Simulation summary

Pb2CGe (space group Cm); PET-MAD-S 1.6 (machine-learned potential); VRH shear modulus G: 14.70 GPa; Hill-averaged Young's modulus: 40.05 GPa
cubic zirconium dioxide (space group Fm-3m); DFT-PBE; VRH shear modulus G: 102.9 GPa; Hill-averaged Young's modulus: 269.4 GPa; C12: 93.88 GPa; C44: 60.18 GPa; Poisson's ratio (Voigt–Reuss–Hill average): 0.310 [experiment: Young's modulus 200 GPa (cubic, ceramic, 293 K), C12 110 GPa (cubic, single crystal), C44 60 GPa (cubic, single crystal, Y2O3-stabilised, 4-20 wt% Y2O3), Poisson's ratio 0.31 (cubic, 298 K); ZrO2 (monoclinic, P21/c): shear modulus 97 GPa (polycrystal, extrapolated to zero porosity)]